DFT results

## P63/mmc V2AlC(0001) on P-3m1 Cs2PtC2(10-10)
r2SCAN+rVV10 results
remark: this method failed a lab check: work of separation
work of separation: 0.42 J/m²

## film of cubic HfN(100) on cubic Ir$_3$Ge$_7$(100)
r2SCAN+rVV10 results
work of separation: 2.74 J/m²
shortest distance across: 2.62 Å
contact potential: -1.92 eV

## film of cubic GaP(110) on orthorhombic MgGeN$_2$(010)
r2SCAN+rVV10 results
work of separation: 1.54 J/m²
shortest distance across: 1.73 Å
interface dipole: 0.81 eV

## film of wurtz-kesterite Ag$_2$ZnSiS$_4$(010) on cubic AlP(111)A
r2SCAN+rVV10 results
work of separation: 1.33 J/m²
shortest distance across: 2.28 Å
interface dipole: 0.84 eV

## Ir(111) on Mo2N(100) (anti-anatase structure)
r2SCAN+rVV10 results
remark: this method failed its lab check
work of separation: 4.35 J/m²
work of adhesion (at most twice the metal's surface energy): 4.35 J/m²
contact angle: 60 degrees

## Fm-3m YSb(100) on Pmmn Cu3Sn(021)
r2SCAN+rVV10 results
work of separation: 1.37 J/m²
shortest distance across: 2.58 Å
contact potential: -0.47 eV

## film of trigonal HfS$_2$(0001) on monoclinic ZnSiO$_3$(110)
r2SCAN+rVV10 results
work of separation: 0.46 J/m²
shortest distance across: 2.07 Å
interface dipole: -0.19 eV

## C2/c CaAl4O7(110) on Fm-3m SrO(100)
r2SCAN+rVV10 results
work of separation: 1.83 J/m²
shortest distance across: 1.76 Å
interface dipole: 1.40 eV

## film of hexagonal MoSe$_2$(0001) on rhombohedral Al$_2$O$_3$(0001)
r2SCAN+rVV10 results
work of separation: 0.48 J/m²
shortest distance across: 2.80 Å
interface dipole: -0.38 eV

## film of D022 NbGa$_3$(101) on monoclinic ZnWO$_4$(010)
r2SCAN+rVV10 results
remark: this method failed a lab check: work of separation
work of separation: 1.01 J/m²

## film of trirutile MgTa$_2$O$_6$(100) on orthorhombic BaTiO$_3$(100)
r2SCAN+rVV10 results
work of separation: 1.49 J/m²
shortest distance across: 1.85 Å
interface dipole: 1.20 eV

## Pm-3m CoAl(110) on P63mc CdSe(11-20)
r2SCAN+rVV10 results
remark: this method failed a lab check: work of separation
work of separation: 1.45 J/m²

## film of hexagonal BaAgP(0001) on rhombohedral Ga$_2$O$_3$(0001)
r2SCAN+rVV10 results
work of separation: 1.28 J/m²
shortest distance across: 2.36 Å
interface dipole: -1.42 eV

## Ni(111) on PdCoO2(01−12) (delafossite structure)
r2SCAN+rVV10 results
work of separation: 2.56 J/m²
work of adhesion (at most twice the metal's surface energy): 2.56 J/m²
contact angle: 88 degrees
spacing: 1.72 Å

## film of trigonal Te(10-10) on trigonal CaO$_2$H$_2$(0001)
r2SCAN+rVV10 results
work of separation: 0.23 J/m²
shortest distance across: 2.71 Å
interface dipole: 0.61 eV

## film of cubic ZrIr$_3$(111) on monoclinic Te$_2$O$_5$(001)
r2SCAN+rVV10 results
remark: this method failed a lab check: work of separation
work of separation: 1.99 J/m²

## film of cubic GaSb(110) on ferroelectric orthorhombic HfO$_2$(110)
r2SCAN+rVV10 results
work of separation: 0.67 J/m²
shortest distance across: 1.85 Å
interface dipole: 1.91 eV

## film of cubic PtSn$_2$(111) on tetragonal K$_2$HgO$_2$(001)
r2SCAN+rVV10 results
remark: this method failed a lab check: work of separation
work of separation: 0.35 J/m²

## film of β′-NbRu(110) on monoclinic SrAl$_4$O$_7$(001)
r2SCAN+rVV10 results
remark: this method failed a lab check: work of separation
work of separation: 2.21 J/m²

## film of fluorite-type PrH$_2$(110) on tetragonal Zr$_3$GeO$_8$(101)
r2SCAN+rVV10 results
remark: this method failed a lab check: work of separation
work of separation: 1.97 J/m²

## I41/amd Sn(110) on I41/amd GdVO4(110)
r2SCAN+rVV10 results
remark: this method failed a lab check: work of separation
work of separation: 0.46 J/m²

## Al(111) on LaAlO3(10−14) (rhombohedral perovskite structure)
r2SCAN+rVV10 results
remark: this method failed its lab check
work of separation: 1.18 J/m²
work of adhesion (at most twice the metal's surface energy): 1.18 J/m²
contact angle: 82 degrees

## P-4m2 InGaAs2(112) [zincblende (110)] on I-42d AgInS2(110), fit 2
r2SCAN+rVV10 results
work of separation: 1.27 J/m²
shortest distance across: 2.32 Å
interface dipole: -0.38 eV

## Sn(100) bonded to TaB(111) (CrB type)
r2SCAN+rVV10 results
work of separation: 2.23 J/m²
work of adhesion (at most twice the metal's surface energy): 1.19 J/m²
contact angle: 0 degrees
spacing: 2.07 Å